1. InGaZnO4 (P2/m), S on O's site, with its cations ordered, on the O site with 2 Ga + 2 Zn neighbours at a mean 1.99 Å, net spin 1 μB at charge +3 and 0 μB at charge +2, in a metastable form at charge +3: DD-r2SCAN + one-dimensional multiphonon theory with HSE06 coupling (remark: one charge is never the lowest (negative U); an unsure charge correction; the repulsion is overstated; such values missed their lab check badly, and real capture can be far faster) direct multiphonon hole capture cross-section at 300 K, charge state +2 1.7e-21 cm²
2. amorphous Si3N4 surface with 4.3 NH2 nm⁻² and 4.3 NH nm⁻², reaction N-H* + MoCp2H2 → N-MoH2(C5H5)* + CpH (MoCp2H2 = bis(cyclopentadienyl)dihydridomolybdenum), 1.16 nm² surface unit cell: rev-vdW-DF2//r2SCAN+rVV10 (remark: r2SCAN+rVV10 missed its lab check on barriers; its edge-sharing tetrahedra may be unusually reactive; one patch of a glass that a learned potential made; the slab has a lower form) activation barrier relative to the adsorbed state 2.12 eV, apparent barrier (transition state vs. separated reactants) 1.36 eV
3. baddeleyite-type HfO2, Li-on-Hf substitution, total spin moment of 1 μB in the -2 charge state and 0 μB in the -3 charge state: HSE (remark: one charge is never the lowest (negative U)) configuration coordinate displacement ΔQ for the -2/-3 transition 3.05 amu^½ Å, max. atomic displacement, -2/-3 0.27 Å
4. cleavage of adsorbed BN(C(CH3)(NCH3))(CH3) into surface-bound N,N'-dimethylacetamidinate and B* on the (10-11) face of ruthenium, Me-amd: N,N'-dimethylacetamidinate: optB88-vdW//rev-vdW-DF2 (remark: the same calculation in rev-vdW-DF2 missed its lab check) forward activation barrier from the adsorbed reactant 1.11 eV